formula & space group & theory & mean atomic volume [Å3/atom] \\
\hline
MgSc2GeO6 & P-6m2 & rigid-ion Morse (force field) & 11.6 \\
Zr2W3TiC6 & P4mm & DFT (PBEsol) & 10.9 \\